According to detailed balance with unit sticking on rev-vdW-DF2, PH3 adsorbed on Al/Cu-terminated η2-CuAl(001) (axes b < c < a) (remark: this method missed its lab check on binding energies) has a log10 k$_{des}$(200 °C) in s⁻¹ of 8.7, a log10 k$_{des}$(300 °C) in s⁻¹ of 9.7 and a log10 k$_{des}$(400 °C) in s⁻¹ of 10.5. According to detailed balance with unit sticking on rev-vdW-DF2, CF$_{2}$CCHCCF adsorbed on Al/Cu-terminated θ-CuAl$_{2}$ (101) slab (remark: this method missed its lab check on binding energies) has a log10 k$_{des}$(200 °C) in s⁻¹ of -20.3, a log10 k$_{des}$(300 °C) in s⁻¹ of -13.3 and a log10 k$_{des}$(400 °C) in s⁻¹ of -8.3. According to detailed balance with unit sticking on rev-vdW-DF2, C$_{2}$H$_{4}$ on Rh(100) (remark: this method missed its lab check on binding energies) has a log10 k$_{des}$(200 °C) in s⁻¹ of 1.3, a log10 k$_{des}$(300 °C) in s⁻¹ of 3.9 and a log10 k$_{des}$(400 °C) in s⁻¹ of 5.6. At the detailed balance with unit sticking on r2SCAN+rVV10//rev-vdW-DF2 level, iPr-dad adsorbed on Al-terminated NiAl(100) (iPr-dad: 1,4-diisopropyl-1,4-diazabutadiene) (remark: the same calculation in rev-vdW-DF2 missed its lab check on binding energies) shows a log10 k$_{des}$(200 °C) in s⁻¹ of -27.5, a log10 k$_{des}$(300 °C) in s⁻¹ of -19.2 and a log10 k$_{des}$(400 °C) in s⁻¹ of -13.4. According to detailed balance with unit sticking on RPBE//rev-vdW-DF2, the adsorbate cyclo[C(CCH$_{2}$)CHCHCHCH] on a CoSi$_{2}$(110) slab with Co and Si both in the terminating layer (remark: the same calculation in rev-vdW-DF2 missed its lab check on binding energies) has a log10 k$_{des}$(200 °C) in s⁻¹ of 7.4, a log10 k$_{des}$(300 °C) in s⁻¹ of 9.6 and a log10 k$_{des}$(400 °C) in s⁻¹ of 11.1. According to detailed balance with unit sticking on r2SCAN+rVV10//rev-vdW-DF2, CH3CHNCH3 adsorbed on Ni/Si-terminated NiSi(010) (axes b < a < c) (remark: the same calculation in rev-vdW-DF2 missed its lab check on binding energies) has a log10 k$_{des}$(200 °C) in s⁻¹ of -8.3, a log10 k$_{des}$(300 °C) in s⁻¹ of -3.7 and a log10 k$_{des}$(400 °C) in s⁻¹ of -0.4. According to detailed balance with unit sticking on rev-vdW-DF2, CH$_{3}$CH$_{2}$CH$_{3}$ on aluminum-terminated D0₂₃-structured ZrAl$_{3}$(110) (remark: this method missed its lab check on binding energies) has a log10 k$_{des}$(200 °C) in s⁻¹ of 12.3, a log10 k$_{des}$(300 °C) in s⁻¹ of 12.7 and a log10 k$_{des}$(400 °C) in s⁻¹ of 12.9. According to detailed balance with unit sticking on r2SCAN+rVV10//rev-vdW-DF2, CF4 adsorbed on Pt(111) (remark: the same calculation in rev-vdW-DF2 missed its lab check on binding energies) has a log10 k$_{des}$(200 °C) in s⁻¹ of 12.3, a log10 k$_{des}$(300 °C) in s⁻¹ of 12.6 and a log10 k$_{des}$(400 °C) in s⁻¹ of 12.8. At the detailed balance with unit sticking on rev-vdW-DF2 level, AlI(ads) on Ni$_{2}$Al$_{3}$(10$\bar{1}$1) with Al termination (remark: this method missed its lab check on binding energies) shows a log10 k$_{des}$(200 °C) in s⁻¹ of -7.8, a log10 k$_{des}$(300 °C) in s⁻¹ of -3.7 and a log10 k$_{des}$(400 °C) in s⁻¹ of -0.8. At the detailed balance with unit sticking on r2SCAN+rVV10//rev-vdW-DF2 level, HfCpCl3 adsorbed on Hf/N-terminated HfN(100) (remark: the same calculation in rev-vdW-DF2 missed its lab check on binding energies) shows a log10 k$_{des}$(200 °C) in s⁻¹ of -23.4, a log10 k$_{des}$(300 °C) in s⁻¹ of -16.0 and a log10 k$_{des}$(400 °C) in s⁻¹ of -10.9. At the detailed balance with unit sticking on RPBE//rev-vdW-DF2 level, CH3NH2 adsorbed on Si/Ti-terminated Ti5Si3(0001) (remark: the same calculation in rev-vdW-DF2 missed its lab check on binding energies; the program warned about an electronic state) shows a log10 k$_{des}$(200 °C) in s⁻¹ of 8.4, a log10 k$_{des}$(300 °C) in s⁻¹ of 9.7 and a log10 k$_{des}$(400 °C) in s⁻¹ of 10.7. At the detailed balance with unit sticking on RPBE//rev-vdW-DF2 level, Ru(CO)4 adsorbed on Al/Ru-terminated RuAl(110) (remark: the same calculation in rev-vdW-DF2 missed its lab check on binding energies; a bond is so stretched that an adsorbate may be little more than its pieces; a ligand is bound by another atom than usual) shows a log10 k$_{des}$(200 °C) in s⁻¹ of -12.4, a log10 k$_{des}$(300 °C) in s⁻¹ of -6.6 and a log10 k$_{des}$(400 °C) in s⁻¹ of -2.6. At the detailed balance with unit sticking on optB88-vdW//rev-vdW-DF2 level, Ti(CH3CH(CH3)O)4 adsorbed on Si/Ti-terminated C54-TiSi2(131) (axes a < b < c) (remark: the same calculation in rev-vdW-DF2 missed its lab check on binding energies) shows a log10 k$_{des}$(200 °C) in s⁻¹ of -20.4, a log10 k$_{des}$(300 °C) in s⁻¹ of -13.1 and a log10 k$_{des}$(400 °C) in s⁻¹ of -8.0. According to detailed balance with unit sticking on rev-vdW-DF2, Mo(CH$_{2}$CHCHCH$_{2}$)$_{3}$ on Mo(110) (remark: this method missed its lab check on binding energies; some starts fell apart, so it may be short-lived) has a log10 k$_{des}$(200 °C) in s⁻¹ of -55.2, a log10 k$_{des}$(300 °C) in s⁻¹ of -42.1 and a log10 k$_{des}$(400 °C) in s⁻¹ of -33.0. At the detailed balance with unit sticking on optB88-vdW//rev-vdW-DF2 level, SiCl3I adsorbed on Mo/Si-terminated tetragonal MoSi2(110) (remark: the same calculation in rev-vdW-DF2 missed its lab check on binding energies) shows a log10 k$_{des}$(200 °C) in s⁻¹ of -7.4, a log10 k$_{des}$(300 °C) in s⁻¹ of -3.3 and a log10 k$_{des}$(400 °C) in s⁻¹ of -0.4. At the detailed balance with unit sticking on r2SCAN+rVV10//rev-vdW-DF2 level, CH$_{3}$I(ads) on Mo$_{5}$Si$_{3}$(110) with Si termination (remark: the same calculation in rev-vdW-DF2 missed its lab check on binding energies) shows a log10 k$_{des}$(200 °C) in s⁻¹ of 5.4, a log10 k$_{des}$(300 °C) in s⁻¹ of 7.1 and a log10 k$_{des}$(400 °C) in s⁻¹ of 8.2. According to detailed balance with unit sticking on RPBE//rev-vdW-DF2, C$_{6}$H$_{6}$ on Ir(100) (remark: the same calculation in rev-vdW-DF2 missed its lab check on binding energies) has a log10 k$_{des}$(200 °C) in s⁻¹ of 2.5, a log10 k$_{des}$(300 °C) in s⁻¹ of 5.1 and a log10 k$_{des}$(400 °C) in s⁻¹ of 6.8. At the detailed balance with unit sticking on optB88-vdW//rev-vdW-DF2 level, adsorbed W(C$_{6}$H$_{6}$)$_{2}$ on Si-terminated tetragonal WSi$_{2}$(112) (remark: the same calculation in rev-vdW-DF2 missed its lab check on binding energies) shows a log10 k$_{des}$(200 °C) in s⁻¹ of 4.2. According to detailed balance with unit sticking on optB88-vdW//rev-vdW-DF2, Al(Me-amd)I2 adsorption on the Al/Ir-terminated (110) surface of IrAl (Me-amd: N,N'-dimethylacetamidinate) (remark: the same calculation in rev-vdW-DF2 missed its lab check on binding energies; an adsorbate has partly split; some starts fell apart, so it may be short-lived) has a log10 k$_{des}$(300 °C) in s⁻¹ of -1.2 and a log10 k$_{des}$(400 °C) in s⁻¹ of 2.1. At the detailed balance with unit sticking on optB88-vdW//rev-vdW-DF2 level, the Mo(C$_{6}$H$_{6}$)$_{2}$ adsorbate on the mixed molybdenum/nitrogen termination of beta-Mo$_{2}$N(001) (remark: the same calculation in rev-vdW-DF2 missed its lab check on binding energies; an adsorbed state has a lower form, perhaps behind a barrier) shows a log10 k$_{des}$(200 °C) in s⁻¹ of -0.3. According to detailed balance with unit sticking on rev-vdW-DF2, CH$_{3}$I* on ScSi(010) (Sc/Si termination, cell with c < a < b) (remark: this method missed its lab check on binding energies) has a log10 k$_{des}$(200 °C) in s⁻¹ of 5.6, a log10 k$_{des}$(300 °C) in s⁻¹ of 7.2 and a log10 k$_{des}$(400 °C) in s⁻¹ of 8.2.